compound	space group	system	method	volume per atom [Å³/atom]
Sb2B3N5	R3m	-1% uniaxial strain along [0001]	SevenNet-l3i5 (machine-learned potential)	10.2
WTa₇	P2/m	-	EAM (force field)	17.7